DFT results

Pb2STe (P4/mmm) | PET-OMAD-S (machine-learned potential) | V/N: 30.0 Å³ per atom
CdZnTe₂ (P3m1) | GGA-PBEsol | average electron effective mass: 0.07 mₑ
Cd₂SSe (R3m), +1.5% biaxial strain in the (0001) plane | SevenNet-l3i5 (machine-learned potential) | V/N: 28.5 Å³ per atom
Cs₂LiLuCl₆ (R3̄m), -1.2% uniaxial strain along [11-20] | DFT-LDA | average electron effective mass: 1.10 mₑ
SnI2, sheet | HSE06@PBE | theoretical minimum direct band gap: 3.035 eV
sodium iron trifluoride (NaFeF₃) (Cmcm), spins alternating (001) planes | PBE0 | theoretical band gap: 4.43 eV
SnWO₅ (Pmma), -1.6% biaxial strain in the (001) plane | rev-vdW-DF2 | lattice parameter along the a axis: 3.811 Å | b lattice parameter: 3.662 Å | unit-cell parameter c: 14.95 Å | mass per unit volume: 6.088 g cm⁻³ | mean nearest-neighbour (NN) spacing: 1.894 Å | shortest bond length from O to its first coordination sphere: 1.710 Å
TiMoSSe₃ (P3m1) | PBE+D3(BJ) | formation energy from the elements: -0.89 eV atom⁻¹
Si₁₁C (Cm), +1.5% shear strain between [010] and [001] | GFN1-xTB (tight binding) | N(E) within ~0.4 eV of E_F: 0.111 states/eV per atom | strain energy per atom: 0.170 meV per atom | shear stress τ: 0.253 GPa
WReS₄ (P6̄m2), at 2 GPa | DFT-LDA | N(E) within ~0.2 eV of E_F: 0.559 states/eV per atom
Cd₄SSe₂Te (P3m1) | PET-OMat-S (machine-learned potential) | V/N: 30.5 Å³ per atom
HgZn₄S₅ (R3m), -1% uniaxial strain along [1-100] | Stillinger-Weber (force field) | V/N: 20.7 Å³ per atom
HfZrSi2 (Pmc21), -0.8% biaxial strain in the (010) plane | SevenNet-l3i5 (machine-learned potential) | V/N: 17.3 Å³ per atom
HfTa₂TiO₈ (Cmm2) | GGA-PBEsol | mass per unit volume: 8.504 g cm⁻³ | mean nearest-neighbour (NN) spacing: 2.005 Å | lattice parameter along the a axis: 6.742 Å | b lattice parameter: 6.750 Å | unit-cell parameter c: 6.146 Å | mean bond length between the Ta site and its 6 nearest neighbours: 2.010 Å
Ga₂SeTe₂, isolated sheet | r²SCAN | workfunction: 5.32 eV
In (Im-3m) | GGA-PBE | N(E) within ~0.2 eV of E_F: 0.476 states/eV per atom | Fermi velocity averaged over the Fermi surface: 14.45 10⁵ m/s | elastic constant C11: 33.80 GPa | elastic constant C12: 34.76 GPa | elastic constant C44: 9.80 GPa | Voigt–Reuss–Hill shear modulus: 2.73 GPa; vs experiment: In (A6, I4/mmm): shear modulus 3.68 GPa
Sn3Ge4Si3 (Cm), +3% biaxial strain in the (11-20) plane | PET-MAD-S 1.6 (machine-learned potential) | strain energy per atom: 17.21 meV per atom | avg. in-plane stress (+ = tension): 3.477 GPa
CoAg (P6̄m2), -3.6% uniaxial strain along [1-100] | r²SCAN+rVV10 | N(E) within ~0.2 eV of E_F: 0.504 states/eV per atom | Fermi velocity averaged over the Fermi surface: 5.583 10⁵ m/s | spin polarization ratio near the Fermi energy: -48.37 % | maximum local spin moment: 1.995 Bohr magnetons
TiV3O6 (R3), +1% biaxial strain in the (0001) plane, other dimensions held | HSEsol | maximum local spin moment: 1.801 Bohr magnetons
WCrO₆ (Cmm2) | GGA-PBE (remark: doubtful) | directionally averaged hole effective mass (harmonic mean): 1.862 mₑ
Ga₃B₂N₅ (I4̄m2), +3% shear strain between [001] and [110] | DFT-LDA | directionally averaged hole effective mass (harmonic mean): 0.517 mₑ
K2AgMnF6 (Fm-3m) | PBE+U | maximum local spin moment: 4.250 Bohr magnetons
AgCuAl (P3m1), at 9 GPa | r²SCAN | N(E) within ~0.2 eV of E_F: 0.274 states/eV per atom | Fermi velocity averaged over the Fermi surface: 9.615 10⁵ m/s
W₂SSe₃ (P3m1) | optB88-vdW | V/N: 20.6 Å³ per atom